Computed values

Within GGA-PBEsol, the calcium magnesium copper arsenide Ca3Mg2Cu2As4 [P-3m1] (remark: doubtful: the gap is so narrow that the bands may be inverted) is found to have a hole mass (harmonic mean over directions) of 0.121 m_e.
the rubidium tantalum fluoride Rb2TaF4 [Fmmm] was studied in WC, where its density of states within about 0.4 eV of the Fermi level equals 0.765 states/eV per atom.